DFT results

| Formula | Space group | System | Functional | Remark | Result |
|---|---|---|---|---|---|
| bare (-111)-oriented monoclinic HfO2 surface | - | ordered monolayer of the carboxylic acid C8H8O2 (R-COOH → RCOO* + H*, R = benzyl, H* on a surface anion), 2.29 molecules per square nanometre, with 1 in the computational cell | BEEF-vdW on rev-vdW-DF2 geometries | not checked against measurements | energy of reaction per attached molecule starting from the unfunctionalised substrate and the gas (negative if downhill) -2.51 eV |
| metathesis reaction TaBr5 + SiH2I2 → TaBr4I + SiH2BrI in the gas phase | - | - | ωB97M-V//ωB97X-D3(BJ) | - | Eckart-barrier tunneling enhancement factor at the highest saddle point at 100 °C 1; Eckart-barrier tunneling enhancement factor at the highest saddle point at 200 °C 1; Eckart-barrier tunneling enhancement factor at the highest saddle point at 300 °C 1; Eckart-barrier tunneling enhancement factor at the highest saddle point at 400 °C 1 |
| the reaction CC(O)CC(CF2)O* → CCCC(CF2)O* + O* on Al/Cu-terminated η2-CuAl(001) (axes b < c < a) | - | - | harmonic transition-state theory on optB88-vdW//rev-vdW-DF2 | the same calculation in rev-vdW-DF2 missed its lab check on barriers; the surface itself rearranges | log10 k_fwd (s⁻¹) at 200 °C 3.5; log10 k_fwd (s⁻¹) at 300 °C 5.2; log10 k_fwd (s⁻¹) at 400 °C 6.5; log10 kb (s⁻¹ per site, unit coverages) at 300 °C -3.6 |
| F/Si(100)-(2×1) (two F per dimer, one on each atom) | - | one impact of a neutral 50 eV Ar atom, normal incidence, aimed at a point 0.1 Å from the middle of the widest gap between the top atoms, trajectory passing 1.89 Å from a Si atom 1.2 Å below the top and 0.15 Å from a Si atom 2.5 Å below the top, slab at 0 K, depth measured down from the host's highest atom, negative above it | r²SCAN molecular dynamics | one trajectory, not a mean | slab kinetic energy at 0.8 fs 0.00 eV; slab kinetic energy at 5 fs 0.00 eV; slab kinetic energy at 9.2 fs 0.00 eV; slab kinetic energy at 13.4 fs 0.00 eV; slab kinetic energy at 17.6 fs 0.01 eV; slab kinetic energy at 21.8 fs 0.03 eV |
| bilayer of α-In2Se3-type Al2Se3 (fourfold side down) with its upper layer shifted 5/12 of the cell's long diagonal from AbBcA AcCbA stacking | - | sites lettered from the bottom, anions in capitals, AbBcA BaAcB is at 1/3 | r²SCAN+rVV10 | not checked against measurements; rough, as the gap is nearly or fully closed | E − E(AbBcA BaAcB) 7.74 meV per unit cell; vertical separation between the closest atomic planes of neighboring layers 3.406 Å; Δφ (electrostatic potential in vacuum, above minus below) -3817.6 mV |
| hydroxylated hexagonal La2O3(0001), with 10.0 OH per nm² | - | surface O atom (bonded to 2 H and 2 La; donating an H bond to F, donating an H bond to O; 0.2 Å above the adsorbate-free surface's top heavy atom) beside the adsorbed product of the step O-H* + WF6 → O-WF5* + HF, coverage 0.83 per nm² | r²SCAN ΔSCF on r²SCAN+rVV10 geometries | its lab check passed, but had no case like this; one of several forms of this termination; the surface is metastable, as it has a lower form; the substrate's O line converged slowly; the product may have lower forms; a little less sure, as it converged slowly | O 1s binding energy shift relative to the substrate peak 4.06 eV; ΔBE_final(O 1s) vs. substrate peak 1.93 eV |
| ZrSiO4 | I41/amd | Al on Si's site next to interstitial H, charge -1, spin 1/2, about C1 symmetry, nucleus: O with 1 Si at 1.61 Å and 2 Zr at 2.21 to 2.22 Å, 2.22 Å from the atom with the most spin | DD-PBE0 on HSE06 geometries | this charge is never the stable one | Fermi contact hyperfine coupling a_iso of ¹⁷O 5.91 MHz; ¹⁷O anisotropic HFCC A_aniso (A∥ = A_iso + 2A_aniso) -1.55 MHz; ∫(ρ↑ − ρ↓) dV over the atom's Voronoi cell 0.034 electrons |
| HZO | Pc, No. 7 | La–Si defect pair (LaHf–SiHf), polar orthorhombic phase, Hf and Zr in alternate (001) planes, charge 0, spin 1/2, about C1 symmetry, nucleus: Zr with 7 O at 2.06 to 2.33 Å, 2.17 Å from the atom with the most spin | PBEsol on HSE06 geometries | a lower, rearranged state exists | quadrupole interaction constant eQV_zz/h for zirconium-91 33.3 MHz; ∫(ρ↑ − ρ↓) dV over the atom's Voronoi cell 0.005 electrons |